The point defect Cl(i) in norbergite-type Al3BO6 was studied in r²SCAN, against HSE06's band edges, where its E_C − E_D equals 4.55 eV, its energy of the defect's acceptor level (E_VBM = 0) equals 3.02 eV and its deepest defect energy level (above the VBM or below the CBM, whichever is closer) equals 3.02 eV. Within r²SCAN+rVV10, Sr4As2O (I4/mmm) is found to have a ρ of 4.52 g/cm³, a decomposition energy (negative if stable) of -43 meV atom⁻¹ and a crystal binding energy relative to isolated atoms of 4.27 eV per atom. Within r2SCAN, Ti3H5O (P-3m1, no. 164) is found to have a formation energy per atom of -1.0 eV per atom. The (01-18) surface of YOsIr (R-3m) was studied in r2SCAN, where its surface energy per unit area equals 2.2 J m⁻².